Computed values

1. Cl_O in amorphous In-Ga-Zn-O (In:Ga:Zn = 1:4:1), site bonds in the undoped host: Ga–O 1.91 Å, Zn–O 1.92 Å, In–O 2.44 Å, E_F = E_VBM + E_g, atomic references ½Cl₂ and ½O₂: r2SCAN (remark: a learned potential made the glass; not checked against measurements; one site in one model; includes a lasting rearrangement of the glass) defect formation energy, q = -1 3.51 eV
2. Sn_6 on hydroxylated α-Al₂O₃(0001) (15.3 bridging OH nm⁻²), lowest in energy among the heaped or upright isomers: r2SCAN+rVV10 r_min(Sn-Sn) within the cluster 2.86 angstrom, minimum distance to surface O atoms 2.28 angstrom, Σq_Bader over the cluster atoms 0.01 e, sum of the Hirshfeld spin moments of the cluster atoms 0.0 μ_B, cluster–support adhesion energy, E_adh (gas-phase cluster fixed in the adsorbed geometry as reference, positive for binding) 1.21 eV
3. amorphous Ta₂O₅ with 4.7 OH per 100 Å² of surface, reaction O-H* + HfCl4 → O-HfCl3* + HCl at a full inhibitor layer of butylphosphonic acid (bound by BuPO3H2 + OH* → PC4H10O3* + H2O; 4.7 per nm²), less one molecule per cell,, 10 Pa gas pressure, 1.27 nm² cell: transition-state theory on ωB97M-V//r2SCAN+rVV10 (remark: not checked against measurements; an unconfirmed saddle; one patch of a glass that a learned potential made; the reference layer relaxed to a lower form; the slab has a lower form; with estimated vibrations) log10 of the net rate per site in s⁻¹ at 150 °C, for this reaction in the absence of competing ones -15.1, log10 of the net rate per site in s⁻¹ at 250 °C, for this reaction in the absence of competing ones -9.7, log10 of the net rate per site in s⁻¹ at 350 °C, for this reaction in the absence of competing ones -6.1
4. amorphous In-Ga-Zn oxide (In:Ga:Zn = 5:1:3), Zn atom (bonded to 4 O at 1.87 to 2.00 Å), defect-free, quenched sample 2: r2SCAN (remark: such values missed their lab check; a learned potential made the glass) ⁶⁷Zn quadrupolar coupling constant C_Q -21.9 MHz, η_Q 0.43